DFT results

bond scission of adsorbed HCOOH that gives COOH* and H* on nickel (111) by r2SCAN+rVV10//rev-vdW-DF2 (remark: the same calculation in rev-vdW-DF2 missed its lab check) → intrinsic activation energy of the surface step, from the adsorbed reactant 0.44 eV, apparent activation barrier, referenced to the gas-phase reactant -0.40 eV